DFT results

## individual iron atom adsorbed on Si(111) whose outermost atoms are each terminated by one hydrogen atom
r2SCAN+rVV10 results
remark: this method missed its lab check on metal adatoms; one such structure, met by chance
adsorption energy referenced to the free atom, for the incorporated or reconstructed state: -3.206 eV

## single ruthenium adatom on Cu(100) whose surface layer is a quarter Ge
r2SCAN+rVV10 results
remark: this method missed its lab check on metal adatoms; functionals disagree on its spin; the added element's arrangement is assumed; one such structure, met by chance
adsorption energy referenced to the free atom, for the incorporated or reconstructed state: -5.384 eV

## single Co adatom at a triangular-microfacet step edge (B step) on the (111) face of Al
r2SCAN+rVV10 results
remark: this method missed its lab check on metal adatoms; one such structure, met by chance
adsorption energy referenced to the free atom, for the incorporated or reconstructed state: -4.863 eV

## single Ir adatom at an A-type step on Ir(111) with Bi in every other edge site
r2SCAN+rVV10 results
remark: this method missed its lab check on metal adatoms; the added element's arrangement is assumed; one such structure, met by chance
adsorption energy referenced to the free atom, for the incorporated or reconstructed state: -8.427 eV

## lone Ru adatom at a B step of Ru(0001) whose edge carries Sb in every third site, the step having a triangular microfacet
DFT (PBEsol) results
remark: the same calculation in r2SCAN+rVV10 missed its lab check on metal adatoms; functionals disagree on its spin; the added element's arrangement is assumed; one such structure, met by chance
adsorption energy referenced to the free atom, for the incorporated or reconstructed state: -7.546 eV

## single copper adatom on Co(0001) whose surface layer is a quarter Bi
RPBE results
remark: the same calculation in r2SCAN+rVV10 missed its lab check on metal adatoms; the added element's arrangement is assumed; one such structure, met by chance
adsorption energy referenced to the free atom, for the incorporated or reconstructed state: -2.870 eV

## single W adatom atop a coherently strained Au monolayer on W(110)
r2SCAN+rVV10 results
remark: this method missed its lab check on metal adatoms; a lower site may have been missed; functionals disagree on its spin; the added element's arrangement is assumed; one such structure, met by chance
adsorption energy referenced to the free atom, for the incorporated or reconstructed state: -7.301 eV

## lone Cu atom adsorbed on H-covered Ge(100)-2×1 (two H per dimer, one on each Ge atom)
r2SCAN+rVV10 results
remark: this method missed its lab check on metal adatoms; may depend on the cell and k-mesh; one such structure, met by chance
adsorption energy referenced to the free atom, for the incorporated or reconstructed state: -1.966 eV

## single W adatom on monolayer MoSe$_{2}$
r2SCAN+rVV10 results
remark: this method missed its lab check on metal adatoms; one such structure, met by chance
adsorption energy referenced to the free atom, for the incorporated or reconstructed state: -4.405 eV

## Ti_1 on clean AlN(10$\bar{1}$0)
r2SCAN+rVV10 results
remark: this method missed its lab check on metal adatoms; one such structure, met by chance
adsorption energy referenced to the free atom, for the incorporated or reconstructed state: -4.131 eV

## a single Zr adatom on monolayer MoS2
r2SCAN+rVV10 results
remark: this method missed its lab check on metal adatoms; one such structure, met by chance
adsorption energy referenced to the free atom, for the incorporated or reconstructed state: -4.212 eV

## single Mo adatom on Cu(1 ML, pseudomorphic)/Rh(111)
DFT (PBEsol) results
remark: the same calculation in r2SCAN+rVV10 missed its lab check on metal adatoms; the added element's arrangement is assumed; one such structure, met by chance
adsorption energy referenced to the free atom, for the incorporated or reconstructed state: -5.800 eV

## isolated Pt adatom on Pt(111) carrying one O atom per four surface atoms
r2SCAN+rVV10 results
remark: this method missed its lab check on metal adatoms; the program warned about an electronic state; the added element's arrangement is assumed; one such structure, met by chance
adsorption energy referenced to the free atom, for the incorporated or reconstructed state: -4.849 eV